B$_{2}$Fe (100) (Pnma), 7.2 Å slab
functional: r2SCAN
surface energy γ: 2.82 J/m2

SnSi2Ge3 (P3m1)
functional: MACE-MPA-0 (machine-learned potential)
remark: without LO-TO splitting
highest optical phonon frequency at Γ: 389 cm-1

AlKMo$_{2}$O$_{8}$ (10$\bar{1}$0) (P$\bar{3}$m1), 9.7 Å slab
functional: HSE06@PBE
CBM depth below vacuum: 5.42 eV

NbN, (11-20) film, about 9 Å thick, with Hf for the outermost Nb
functional: PBE
average DOS within approximately ±0.2 eV of the Fermi level: 0.561 states/eV per atom

Ge, substitutional Ga dopant ($\mathrm{Ga_{Ge}}$), 1 in every 32 substituted
functional: PBEsol
energy of substitution: 0.14 eV

AgCo$_{2}$Cu$_{4}$ (100) (C2/m), 10.5 Å slab
functional: vdW-DF-C09
remark: doubtful: it includes the strain energy of another functional's geometry
surface energy γ: 2.52 J/m2

rocksalt ClLi (Fm$\bar{3}$m), neutral Cl vacancy ($\mathrm{V_{Cl}}$), lithium-rich, 32 atoms/cell
functional: PBEsol+D3(BJ)
remark: doubtful: it includes the strain energy of another functional's geometry
energy of formation: 1.02 eV

AsIn, (110)-oriented film, ~11 Å thick, outermost As replaced by P
functional: HSE06
CBM depth below vacuum: 4.08 eV

HfTi$_{2}$ (P$\bar{6}$m2)
functional: PBEsol
a: 4.663 Å
unit-cell parameter c: 2.886 Å
crystallographic density D$_{x}$: 8.378 g/cm³
average nearest-neighbor distance: 2.757 Å
minimum nearest-neighbour distance: 2.692 Å

SiTa$_{2}$V$_{3}$ (10$\bar{1}$0) (P6$_{3}$/mmc), 8.6 Å slab
functional: PET-MAD-S 1.6 (machine-learned potential)
surface energy γ: 2.96 J/m2

ordered Sc$_{0.75}$In$_{0.25}$N (010) (C2/m), 4.9 Å slab
functional: PBE
WF: 3.95 eV

MgSr (110) (Pm$\bar{3}$m), 11.8 Å slab
functional: PBE
average nearest-neighbor distance: 3.494 Å
film thickness (nucleus to nucleus): 9.084 Å
minimum nearest-neighbour distance: 3.469 Å

GeP (C2/m), sheet, 1 layer
functional: optB86b-vdW
CBM depth below vacuum: 4.08 eV

3C-SiC (F-43m), (110) surface, 9.2 Å film, hydrogen-capped
functional: HSE06@PBE
calculated min. direct gap: 2.989 eV
measured: bulk SiC (cubic, F-43m): smallest direct gap 6.0 eV (300 K)

C$_{2}$N$_{3}$Ti$_{5}$ (I4/mmm), Hf incorporated on the Ti sublattice ($\mathrm{Hf_{Ti}}$) (next to 2 C and 4 N), with 20% hafnium
functional: PBE
average DOS within approximately ±0.4 eV of the Fermi level: 0.329 states/eV per atom

FePtSb (P$\bar{6}$2m)
functional: r2SCAN
net magnetization: 0.97 μB/atom

Sb2Se2Te, sheet
functional: PBE
CBM depth below vacuum: 4.76 eV

PaN (Fm-3m), neutral C interstitial, 32-atom cell, Pa-rich
functional: PBEsol
energy of formation: 3.01 eV

In4PSb2As (Pm)
functional: PBEsol
remark: doubtful
Hill shear modulus: 24.19 GPa
Young's modulus (Voigt–Reuss–Hill average): 62.51 GPa
Poisson's ratio (Voigt–Reuss–Hill average): 0.292
estimated Vickers hardness (empirical correlation): 3.653 GPa
polycrystalline longitudinal sound velocity: 3.869 km s⁻¹
speed of sound (shear waves, polycrystal): 2.097 km s⁻¹

HfO$_{6}$SnSr$_{2}$ (Pmna)
functional: PBEsol
electron band mass: 0.39 m_0

CoNiSi$_{2}$ (010) (Pmn2$_{1}$), 5.1 Å slab
functional: PET-OMat-S (machine-learned potential)
surface energy γ: 2.32 J/m2

CsAuI2Cl (I4/mmm)
functional: PBEsol
remark: doubtful: the cell and its end members may not have kept one structure
mixing enthalpy with respect to I4/mmm CsAuCl$_{3}$ and I4/mmm CsAuI$_{3}$: 1.745 meV/atom

BiI$_{2}$SbSe$_{2}$ (Pmn2$_{1}$), As incorporated on the Se sublattice ($\mathrm{As_{Se}}$) (next to 1 Bi and 2 Sb), 1 in every 8 substituted
functional: PBE+D3
remark: doubtful: it includes the strain energy of another functional's geometry
energy of substitution: 1.46 eV

NbO$_{4}$Ti (I$\bar{4}$m2)
functional: PBE
average DOS within approximately ±0.2 eV of the Fermi level: 0.593 states/eV per atom
DOS spin polarization near E$_{F}$: 72.18 %
largest local magnetic moment (spin contribution): 0.452 μ_B

HfO$_{2}$ (100) (P4$_{2}$/nmc), 7.2 Å slab
functional: HSE06@PBE
calculated energy band gap: 5.58 eV
measured: bulk HfO2 (phase not stated): band gap 6.07 eV

BrHg$_{2}$P (R3m)
functional: PBE+D3(BJ)
calculated energy band gap: 0.00 eV

CoFe (Cmmm)
functional: PBE
average DOS within approximately ±0.2 eV of the Fermi level: 0.925 states/eV per atom
DOS spin polarization near E$_{F}$: -66.31 %
largest local magnetic moment (spin contribution): 2.514 μ_B
measured: CoFe (Pm-3m): ordered moment 2.8 μB (for Fe, ordered alloy, approximate, neutron diffraction and magnetization)

HfSi$_{2}$ (100) (Fddd), 5.0 Å slab
functional: PBEsol
calculated energy band gap: 0.00 eV
measured: bulk HfSi2 (Cmcm): band gap 0 eV (metallic, no gap)

Ag$_{3}$Li (P6$_{3}$/mmc), Zn incorporated on the Li sublattice ($\mathrm{Zn_{Li}}$), 25% Zn doping, +3% biaxial strain in the (0001) plane
functional: PBEsol
remark: doubtful
average DOS within approximately ±0.4 eV of the Fermi level: 0.260 states/eV per atom

ScGaN2 (R-3m)
functional: SevenNet-0 (machine-learned potential)
cell volume per atom: 10.6 Å3/atom

ordered Sb$_{2}$S$_{1.5}$Te$_{1.25}$Se$_{0.25}$ (Pm)
functional: r2SCAN+D3(BJ)
crystallographic density D$_{x}$: 5.401 g/cm³
average nearest-neighbor distance: 2.630 Å
a: 11.60 Å
b-axis length: 4.026 Å
unit-cell parameter c: 12.41 Å
angle β between the conventional lattice vectors a and c: 92.36 degrees

VF4, O substituting for F (1-fold site) in a sheet, 12.5% O
functional: PBE+U
remark: doubtful
CBM depth below vacuum: 6.79 eV